Calculated properties

molybdenum interstitial in amorphous Zr₂Al₂O₇, q = +3, midgap Fermi level, mean over the most stable site in each supercell by DD-PBE0 on r2SCAN geometries (remark: not checked against measurements; a learned potential made the glass) → solution energy (against a free Mo atom) -5.39 eV
Ta2N (space group P-31m), Al on N's site, the lowest of the inequivalent sites by r2SCAN meta-GGA (remark: not checked against measurements) → solution energy (against bulk Al and N2) 7.26 eV
non-crystalline AlN, one H2 molecule, most favorable site in one cell, center to nearest glass atom 2.25 Å before insertion, shortest contact after insertion 2.01 Å for H–N by rev-vdW-DF2 on r2SCAN+rVV10 geometries (remark: not checked against measurements; a learned potential made the glass; for the intact gas, which may also react with the glass) → solution energy (from the free gas, negative if bound) 0.61 eV
V2N (space group P-31m), Ru on V's site by PBEsol on r2SCAN geometries (remark: not checked against measurements) → solution energy (against bulk Ru and bulk V) 2.06 eV
an extra Ca atom in amorphous sp²-bonded BN, charge 0, mean over cells' lowest sites by r2SCAN meta-GGA (remark: not checked against measurements; the glass is a bond-switching model; the guest binds to a flaw of the glass in some cells; the glass settled further in some cells) → solution energy (against bulk Ca) -2.46 eV, solution energy (against a free Ca atom) -4.57 eV
amorphous SiO2 of low density, one H2O molecule, at one cell's lowest site, centred 2.82 Å from the nearest atom of the undisturbed glass, closest contact H to O 2.32 Å by r2SCAN+rVV10 (remark: not checked against measurements; the glass is a bond-switching model) → solution energy (from the free gas, negative if bound) -0.48 eV, zero-point correction to the solution energy 0.07 eV
zinc interstitial in amorphous Al₂SiO₅, charge state 0, averaged over the lowest-energy site in each cell by HSE06 on r2SCAN geometries (remark: not checked against measurements; a learned potential made the glass) → solution energy (against a free Zn atom) 0.59 eV
non-crystalline Si₃N₄, one N2 molecule, most favorable site in one cell, center to nearest glass atom 2.43 Å before insertion, shortest contact after insertion 2.16 Å for N–Si by r2SCAN on r2SCAN+rVV10 geometries (remark: not checked against measurements; a learned potential made the glass; for the intact gas, which may also react with the glass) → solution energy (from the free gas, negative if bound) 1.61 eV